First-principles data

Q: What does HSE06 give for the (110) surface of Y3ScIn4 in P4/mmm (5.1 Å film)?
A: The average DOS within approximately ±0.2 eV of the Fermi level is 0.903 states/eV per atom.

Task: estimate the PBEsol result for a neutral Sr vacancy defect (site 2 of 2) in Sr3BaS4 in P4/mmm, No. 123 (32-atom cell, chemical potentials of the pure elements).
Answer: formation energy E_f 7.39 eV

Q: What does HSE06 give for a (001)-oriented GaO surface in P4_12_12, No. 92 (13.5-Å-thick slab)?
A: The theoretical bandgap is 0.00 eV.

Q: What does r2SCAN+D3(BJ) give for Sb3AsSe8 in Cm, No. 8?
A: The ΔE_f is -0.19 eV/atom.